[ωB97M-V//ωB97X-D3(BJ)] the gas-phase ion-pair formation e⁻ + LuO → Lu⁺ + O⁻ + e⁻ (remark: not checked against measurements): E_th (thermochemical, 0 K) = 10.30 eV
[B2GP-PLYP-D3(BJ)//ωB97X-D3(BJ)] gas-phase dissociative electron attachment e⁻ + SiMe2I2 → SiMe2I + I⁻ (remark: not checked against measurements): E_th (thermochemical, 0 K) = 0.37 eV
[PBE0-D3(BJ)//ωB97X-D3(BJ)] dissociative electron attachment to gas-phase Ru(CO) giving Ru⁻ + CO (remark: not checked against measurements; an atom's spin-orbit lowering may be too small): E_th (thermochemical, 0 K) = 1.34 eV
[CCSD(T)//ωB97X-D3(BJ)] dipolar dissociation (DD) channel e⁻ + CO2 → O⁻ + [CO]⁺ + e⁻ (gas phase) (remark: not checked against measurements): E_th (thermochemical, 0 K) = 17.95 eV
[PBE0-D3(BJ)//ωB97X-D3(BJ)] gas-phase dissociative electron attachment e⁻ + HfCl3(dmp) → HfCl2(dmp) + Cl⁻, dmp: 3-dimethylaminopropyl (remark: not checked against measurements): E_th (thermochemical, 0 K) = 1.78 eV
[ωB97M-V//ωB97X-D3(BJ)] Ge(CF3)⁻ + H dissociation channel of electron attachment to an isolated GeH(CF3) molecule (remark: not checked against measurements): E_th (thermochemical, 0 K) = 1.22 eV
[CCSD(T)//ωB97X-D3(BJ)] the gas-phase ion-pair formation e⁻ + SnCl(NMe2) → SnCl⁺ + NMe2⁻ + e⁻ (remark: not checked against measurements): E_th (thermochemical, 0 K) = 9.53 eV
[B2GP-PLYP-D3(BJ)//ωB97X-D3(BJ)] gas-phase ion-pair formation e⁻ + C5F12 → n-C4F9⁻ + CF3⁺ + e⁻, parent molecule: perfluoropentane (remark: not checked against measurements): E_th (thermochemical, 0 K) = 10.79 eV
[ωB97M-V//ωB97X-D3(BJ)] the gas-phase dissociative ionization e⁻ + LuOCl → LuCl⁺ + O + 2 e⁻ (remark: not checked against measurements): E_th (thermochemical, 0 K) = 12.64 eV
[PBE0-D3(BJ)//ωB97X-D3(BJ)] gas-phase dissociative ionization e⁻ + RuCp → Ru + Cp⁺ + 2 e⁻ (remark: not checked against measurements; an atom's spin-orbit lowering may be too small): E_th (thermochemical, 0 K) = 11.33 eV
[r²SCAN-D4//ωB97X-D3(BJ)] process SeO2Cl2(g) + e⁻ → SeO2Cl⁺(g, rearranged) + Cl(g) + 2e⁻ (remark: not checked against measurements): E_th (thermochemical, 0 K) = 11.83 eV
[B2GP-PLYP-D3(BJ)//ωB97X-D3(BJ)] gas-phase dissociative ionization e⁻ + SnEt3Cl → SnEt3 + Cl⁺ + 2 e⁻ (remark: not checked against measurements): E_th (thermochemical, 0 K) = 17.16 eV